DFT results

* andalusite (Al2SiO5), at 8 GPa: G0W0+BSE spectral reflectance at 589 nm 5.974 %, refractive index at 589 nm 1.647, refractive index at 193 nm 1.809, optical extinction coefficient at a wavelength of 193 nm 0.000 [experimental value: Al2SiO5 (andalusite, Pnnm) at ambient pressure: refractive index 1.638 (at 589 nm, mean refractive index)]
* ordered In0.75Ga0.25As0.75Sb0.25 (P4/mmm): r²SCAN spectral reflectance at 589 nm 63.40 %, refractive index at 589 nm 4.535, refractive index at 193 nm 1.130, optical extinction coefficient at a wavelength of 193 nm 1.840
* Mg3YTe4 (Cmmm), +1% biaxial strain in the (001) plane: r²SCAN spectral reflectance at 589 nm 18.95 %, refractive index at 589 nm 2.522, optical extinction coefficient at a wavelength of 589 nm 0.203, refractive index at 193 nm 1.404, optical extinction coefficient at a wavelength of 193 nm 2.357
* CoB (Pnma), +1.5% biaxial strain in the (100) plane: r²SCAN spectral reflectance at 589 nm 60.38 %, refractive index at 589 nm 3.011, refractive index at 193 nm 2.104